Simulation summary

a search for hops corrected in HSE06 (with a learned potential, which alone relaxed some or all structures) predicts that Y3InN2 (space group P63/mmc, #194) has a lowest barrier to long-range interstitial Cu migration with the HSE06 hybrid functional of 0.725 eV. HSE06 (on a learned potential's structures, which DFT didn't relax again where its forces were small, with any size correction from that potential's own relaxations, and in HSE06's lattice) predicts that BiTiO3Cl (space group C2/m, #12) (remark: here with no correction for the supercell's size) has a lowest barrier to long-range interstitial Cu migration with the HSE06 hybrid functional of 0.257 eV. a search for hops corrected in HSE06 (with a learned potential, which alone relaxed some or all structures) gives scheelite-type strontium tungsten oxide (ion: Cu, by: interstitial, directions: 1) a lowest barrier to long-range interstitial Cu migration with the HSE06 hybrid functional of 0.913 eV. HSE06 (on a learned potential's structures, which DFT didn't relax again where its forces were small, with any size correction from that potential's own relaxations, and in HSE06's lattice) predicts that Ba3Nb4O12 (space group P4/mmm, #123) (ion: Cu, by: interstitial, directions: 1) (remark: here with no correction for the supercell's size) has a lowest barrier to long-range interstitial Cu migration with the HSE06 hybrid functional of 0.268 eV. HSE06 (on a learned potential's structures, which DFT didn't relax again where its forces were small, with any size correction from that potential's own relaxations, and in HSE06's lattice) gives Mg2GeSiN4 (space group I-42m) (ion: Cu, by: interstitial, directions: 1) (remark: here with no correction for the supercell's size) a lowest barrier to long-range interstitial Cu migration with the HSE06 hybrid functional of 1.519 eV. a search for hops corrected in HSE06 (with a learned potential, which alone relaxed some or all structures) predicts that In2O(PO4) (space group P-1, #2) (remark: here with no correction for the supercell's size) has a lowest barrier to long-range interstitial Cu migration with the HSE06 hybrid functional of 0.765 eV. HSE06 (on a learned potential's structures, which DFT didn't relax again where its forces were small, with any size correction from that potential's own relaxations, and in HSE06's lattice) predicts that TaV2O6 (space group P1, #1) has a lowest barrier to long-range interstitial Cu migration with the HSE06 hybrid functional of 1.14 eV. HSE06 (on a learned potential's structures, which DFT didn't relax again where its forces were small, with any size correction from that potential's own relaxations, and in HSE06's lattice) predicts that Y2ScN3 (space group C2/m, #12) (ion: Cu, by: interstitial, directions: 1) (remark: here with no correction for the supercell's size) has a lowest barrier to long-range interstitial Cu migration with the HSE06 hybrid functional of 0.76 eV. a search for hops corrected in HSE06 (with a learned potential, which alone relaxed some or all structures) predicts that LuGaO3 (space group P63cm) (ion: Cu, by: interstitial, directions: 1) has a lowest barrier to long-range interstitial Cu migration with the HSE06 hybrid functional of 0.476 eV. a search for hops corrected in HSE06 (with a learned potential, which alone relaxed some or all structures) gives Ca4HfN4 (space group P-1) a lowest barrier to long-range interstitial Cu migration with the HSE06 hybrid functional of 1.977 eV. HSE06 (on a learned potential's structures, which DFT didn't relax again where its forces were small, with any size correction from that potential's own relaxations, and in HSE06's lattice) predicts that Mg2NbN3 (space group C2/c, #15) (ion: Cu, by: interstitial, directions: 1) has a lowest barrier to long-range interstitial Cu migration with the HSE06 hybrid functional of 0.776 eV. HSE06 (on a learned potential's structures, which DFT didn't relax again where its forces were small, with any size correction from that potential's own relaxations, and in HSE06's lattice) predicts that MgMnB2O5 (space group P-1, #2) has a lowest barrier to long-range interstitial Cu migration with the HSE06 hybrid functional of 0.382 eV. a search for hops corrected in HSE06 (with a learned potential, which alone relaxed some or all structures) predicts that strontium orthoarsenate (space group R-3m, #166) has a lowest barrier to long-range interstitial Cu migration with the HSE06 hybrid functional of 0.19 eV. a search for hops corrected in HSE06 (with a learned potential, which alone relaxed some or all structures) gives FeAlTiO5 (space group C2/m, #12) (ion: Cu, by: interstitial, directions: 1) a lowest barrier to long-range interstitial Cu migration with the HSE06 hybrid functional of 1.708 eV. HSE06 (on a learned potential's structures, which DFT didn't relax again where its forces were small, with any size correction from that potential's own relaxations, and in HSE06's lattice) predicts that RbInMo2O8 (space group P-3m1) (remark: here with no correction for the supercell's size) has a lowest barrier to long-range interstitial Cu migration with the HSE06 hybrid functional of 0.406 eV. a search for hops corrected in HSE06 (with a learned potential, which alone relaxed some or all structures) predicts that sanmartinite (zinc tungsten oxide) has a lowest barrier to long-range interstitial Cu migration with the HSE06 hybrid functional of 0.239 eV.